Q: What does LAK on r2SCAN geometries give for a Ga atom (bonded to 4 O; 2.80 Å from the defect) at an O vacancy (charge +2; the missing O was bonded to 1 In, 2 Ga and 1 Zn; nearest metals Ga at 2.3 Å, In at 2.4 Å, Ga at 2.5 Å, Ga at 2.8 Å and Zn at 2.9 Å) in amorphous InGaZnO4 (remark: such values missed their lab check; a learned potential made the glass)?
A: The ⁷¹Ga QCC (C_Q) is 12.9 MHz.

Q: What does HSE06 on r2SCAN geometries give for a Ga atom (bonded to 5 O; 3.05 Å from the defect) at an O vacancy holding one H (charge +1; as H on metal; the missing O was bonded to 3 Ga; nearest metals Ga at 1.8 Å, Ga at 2.0 Å, Ga at 2.3 Å, Ga at 3.1 Å and Ga at 3.2 Å) in amorphous Ga2O3 (remark: such values missed their lab check; a learned potential made the glass)?
A: The ⁷¹Ga QCC (C_Q) is -13.5 MHz.

Q: What does r2SCAN with semicore states give for a Ga atom (bonded to 4 O at 1.85 to 1.93 Å) in amorphous In-Ga-Zn-O (In:Ga:Zn = 5:1:3) (defect-free, quenched sample 2) (remark: such values missed their lab check; a learned potential made the glass)?
A: The ⁷¹Ga QCC (C_Q) is -11.5 MHz.

Q: What does HSE06 on r2SCAN geometries give for a Ga atom (bonded to 4 O; 2.62 Å from the defect) at interstitial H (charge -1; as H on metal; nearest metals In at 1.7 Å, Ga at 2.5 Å, Ga at 2.6 Å, Ga at 3.3 Å and Ga at 3.3 Å) in amorphous In-Ga-Zn oxide (In:Ga:Zn = 2:2:1) (remark: such values missed their lab check; a learned potential made the glass; the structure isn't a minimum in HSE06; usually not the lowest form at this charge)?
A: The ⁷¹Ga QCC (C_Q) is 36.0 MHz.

Task: estimate the LAK on r2SCAN geometries result for a Ga atom (bonded to 4 O; 3.89 Å from the defect) at an O vacancy (charge 0; the missing O was bonded to 2 In and 1 Ga; nearest metals In at 1.7 Å, In at 2.3 Å, Ga at 2.4 Å, Ga at 3.1 Å and Zn at 3.5 Å) in amorphous In-Ga-Zn oxide (In:Ga:Zn = 3:1:2) (remark: such values missed their lab check; a learned potential made the glass; it may ionize in a larger cell).
Answer: ⁷¹Ga QCC (C_Q) 18.8 MHz

Q: What does r²SCAN give for a Ga atom (bonded to 5 O; 2.38 Å from the defect) at interstitial H (charge +1; as a hydroxyl; nearest metals Zn at 2.4 Å, Ga at 2.4 Å, Ga at 2.5 Å, Ga at 2.5 Å and Zn at 2.6 Å) in amorphous In-Ga-Zn-O (In:Ga:Zn = 1:3:6) (remark: such values missed their lab check; a learned potential made the glass; includes a lasting rearrangement of the glass; the sign means little, as η is near 1)?
A: The ⁷¹Ga QCC (C_Q) is -16.5 MHz and the quadrupolar asymmetry parameter η_Q is 0.90.

Q: What does r²SCAN give for a Ga atom (neighbours O at 1.81, 1.88 and 1.88 Å; H at 1.56 Å; nearest metal Zn at 2.71 Å; 1.56 Å from the defect) at interstitial H (charge -1; as H on metal; nearest metals Ga at 1.6 Å, Zn at 1.9 Å, Zn at 2.3 Å, In at 3.0 Å and Zn at 3.2 Å) in amorphous In-Ga-Zn oxide (In:Ga:Zn = 1:1:2) (remark: such values missed their lab check; a learned potential made the glass; usually not the lowest form at this charge; includes a lasting rearrangement of the glass)?
A: The ⁷¹Ga QCC (C_Q) is -17.3 MHz and the quadrupolar asymmetry parameter η_Q is 0.72.

Q: What does HSE06 on r2SCAN geometries give for a Ga atom (bonded to 4 O; 3.95 Å from the defect) at interstitial H (charge -1; as a hydroxyl; nearest metals In at 2.6 Å, Ga at 2.6 Å, In at 2.6 Å, Ga at 2.9 Å and Ga at 3.3 Å) in amorphous In-Ga-Zn oxide (In:Ga:Zn = 1:2:1) (remark: such values missed their lab check; a learned potential made the glass; metals trap two of the electrons, and in HSE06 such forms are almost never as stable as charge +1; includes a lasting rearrangement of the glass)?
A: The ⁷¹Ga QCC (C_Q) is 14.6 MHz.